Simulation summary

NiRhBi4 (P2/m); DFT-r2SCAN; theoretical bandgap energy: 0.0 eV
CuMg2AlTe4 (I-4), interstitial H; r2SCAN+rVV10, against HSE06's band edges; donor ionisation energy (E_C − E_D): 1.59 eV; acceptor level above the VBM: 0.97 eV; trap depth of the deepest defect level, relative to the nearest band edge: 0.97 eV; formation energy of H_i⁺ at the VBM: 0.89 eV